{"compound": "Ga3Al2As4Sb", "space_group": "R3m", "system": "under biaxial strain of +1.6% in the (0001) plane", "method": "SevenNet-l3i5 (machine-learned potential)", "strain energy E_s [meV per atom]": 4.535, "mean in-plane normal stress in the tension-positive convention [GPa]": 1.784}
{"compound": "ordered W0.5Mo0.5O3", "space_group": "P4mm", "system": "at 6 gigapascals", "method": "PBE", "minimum optical phonon frequency ω_min at the Γ point (imaginary modes negative) [1/cm]": -641.6}
{"compound": "Li4CTe6O", "space_group": "P-62m", "method": "SevenNet-0 (machine-learned potential)", "V/N [Å³ per atom]": 24}
{"compound": "RuCuZn4", "space_group": "P6/mmm", "method": "PBEsol", "computed band gap [eV]": 0.0}
{"compound": "AlBN2", "space_group": "P3m1", "system": "under biaxial strain of -3% in the (0001) plane", "method": "PET-OMAD-S (machine-learned potential)", "V/N [Å³ per atom]": 8}
{"compound": "BaSrTi2O6", "space_group": "P4/mmm", "system": "-0.75% uniaxial strain along [001]", "method": "PBE", "electron effective mass [m0]": 0.59}
{"compound": "Zn5S4Se", "space_group": "I-4m2", "system": "-2.4% biaxial strain in the (001) plane", "method": "PBEsol", "electron effective mass [m0]": 0.15}
{"compound": "WMn", "space_group": "Cmmm", "method": "r²SCAN", "DOS at the Fermi level [states/eV per atom]": 0.871, "average electron speed at the Fermi level [10⁵ m/s]": 4.533, "near-E_F spin polarization [%]": -8.18, "largest on-site spin moment [Bohr magnetons]": 2.624}
{"compound": "Mo3N2", "space_group": "R3m", "method": "vdW-DF-C09", "density of states within about 0.2 eV of the Fermi energy [states/eV per atom]": 0.527}
{"compound": "LuLaIr6B4", "space_group": "P6/mmm", "system": "-1.5% axial strain in the [0001] direction", "method": "PBE", "average lateral strain [%]": 0.510}
{"compound": "TiAg", "space_group": "P4/nmm", "system": "on the lattice of TiCu", "method": "PBEsol", "density of states within about 0.2 eV of the Fermi energy [states/eV per atom]": 0.479}
{"compound": "Hg2ZnTe3", "space_group": "C2", "method": "PBE", "formation energy from the elements [eV per atom]": -0.2}
{"compound": "VNbCSi", "space_group": "R3m", "system": "on the lattice of TaNbCSi", "method": "r²SCAN", "average distance from each atom to its closest neighbor [Å]": 2.282, "mean distance d_avg of the 3 nearest atoms from the V site [Å]": 2.078}
{"compound": "Na4SnO3", "space_group": "Cc", "system": "under biaxial strain of -2.4% in the (100) plane", "method": "r²SCAN", "length of lattice vector a [Å]": 5.840, "b-axis length [Å]": 16.19, "unit-cell edge length c [Å]": 5.708, "theoretical density [g/cm³]": 3.370, "average distance from each atom to its closest neighbor [Å]": 2.152, "minimum distance from Sn to its nearest neighbors [Å]": 2.023}
{"compound": "TaZn2", "space_group": "P6_3/mmc", "system": "under biaxial strain of +1% in the (0001) plane", "method": "PBE", "length of lattice vector a [Å]": 5.111, "unit-cell edge length c [Å]": 8.054, "theoretical density [g/cm³]": 11.36, "average distance from each atom to its closest neighbor [Å]": 2.621, "minimum distance from Ta to its nearest neighbors [Å]": 2.914, "longest Ta bond length in the first coordination shell [Å]": 3.154, "experimental value": "unstrained TaZn2 (MgZn2 type (C14), P63/mmc): a = 5.07, c = 8.21 Å"}
{"compound": "ordered Ge0.125Si0.875", "space_group": "Pm", "method": "PET-OMat-S (machine-learned potential)", "V/N [Å³ per atom]": 21}